With PBE, we obtain for InGa2Al3N6 [P3m1] (-2.4% biaxial strain in the (11-20) plane) a theoretical smallest direct gap of 1.155 eV. With PET-OMAD-S (machine-learned potential), we obtain for HfScTi2Si4 [Pm] (remark: without LO-TO splitting) a highest Γ-point phonon frequency of 430 cm^-1. With r2SCAN, we obtain for L10 NiFe [P4/mmm] (ε$_{biax}$ = +3% in the (100) plane, all other strains zero) a density of states N(E) averaged over approximately E$_F$ ± 0.2 eV of 0.602 states/eV per atom, an average Fermi velocity of 5.207 10⁵ m/s, an electron spin polarization in an energy window around E$_F$ of -57.99 % and a maximum local spin moment of 2.932 μ_B. As measured, unstrained Fe0.5Ni0.5 (alloy, Fm-3m) has an ordered moment of 2.6 μB (for Fe, neutron diffraction and magnetometry). With PBEsol, we obtain for orthorhombic BaSrZr$_2$O$_6$ [Amm2] (-1.2% uniaxial deformation along [001]) (remark: doubtful) a reciprocal of the direction-averaged inverse hole effective mass of 1.269 m_0. Calculations on monoclinic AlB$_7$N$_6$As$_2$ [Pm] with PBE+D3(BJ) yield an average As-site bond length (first coordination sphere) of 2.500 angstrom. Calculations on rhombohedral Ti$_4$MoC$_2$N$_3$ [R3m] with PBEsol yield a density of states N(E) averaged over approximately E$_F$ ± 0.2 eV of 0.421 states/eV per atom. Calculations on rhombohedral BaSrNBr [R3m] with PBEsol (remark: without LO-TO splitting) yield a highest Γ-point phonon frequency of 365 cm^-1. Calculations on MgBa2TeO6 [Fm-3m] with PBE yield an electron effective mass m* of 0.33 m_0.